DFT results

| Formula | Symmetry | System | Theory | Remark | Result |
|---|---|---|---|---|---|
| chalcopyrite copper aluminum disulfide | - | Al$_{\mathrm{S}}$ | HSE06 hybrid DFT | - | trap level E$_{t}$ − E$_{v}$ (-1/-2) 3.06 eV; trap depth E$_{c}$ − E$_{t}$ (-1/-2) 0.09 eV |
| Ca$_{2}$TiO$_{4}$ | Pnma | Ti$_{\mathrm{i}}$ | r²SCAN with HSE06 band edges | further charges may be stable | trap level E$_{t}$ − E$_{v}$ (+1/0) 5.04 eV; trap depth E$_{c}$ − E$_{t}$ (+1/0) 0.79 eV |